Calculated properties

Within PBEsol, the (0001) face of scandium sesquioxide (Sc₂O₃) (R3̄c, #167) (9.4 Å film) is found to have an ionization potential of 8.09 eV.

The (112̄0) face of ordered Sc₀.₅Al₀.₅N (R3̄m, #166) (4.6 Å film) was studied in PBE, where its ionization potential equals 3.64 eV.

Within PBEsol, a sheet of ordered MgBr₁.₅Cl₀.₅ is found to have an ionization potential of 6.64 eV.

The (010) face of baddeleyite titanium(IV) oxide (9.7 Å film) was studied in PBE, where its ionization potential equals 4.13 eV. Experimentally, TiO2 (anatase, I41/amd) has an ionisation energy of 7.3 eV (valence band maximum relative to vacuum).

The (001) face of ordered CuGa₀.₅Al₀.₅O₂ (Pnnm, #58) (5.8 Å film) was studied in LAK, where its ionization potential equals 4.85 eV.

Within PBE, a sheet of ordered W₀.₅Mo₀.₅O₃ (Pmc2₁, #26) (1 layer) (remark: doubtful) is found to have an ionization potential of 8.76 eV.

The (11-20) surface of Pb2SnSe3 (P-3m1) (8.5 Å film) was studied in RPBE, where its ionization potential equals 4.30 eV.

The (010) face of Ga₃PAsSb (Cm, #8) (4.1 Å film) was studied in PBE0@PBE, where its ionization potential equals 5.93 eV.

A sheet of Mo₃S₄Se₂ (Cm, #8) (1 layer) was studied in PBE+D3(BJ), where its ionization potential equals 5.64 eV.

Within HSE06, a sheet of ordered PdTe₀.₅Se₁.₅ (remark: doubtful: the step to a band edge, which was taken from another method's bands, may not hold here) is found to have an ionization potential of 5.83 eV.

Within r2SCAN, the (010) face of ordered Sn₀.₅Ge₀.₅O₂ (Pmn2₁, #31) (9.3 Å film) is found to have an ionization potential of 8.56 eV.

Within PBE+D3, the (010) face of CdAs (Pbca, #61) (11.7 Å film) is found to have an ionization potential of 4.50 eV.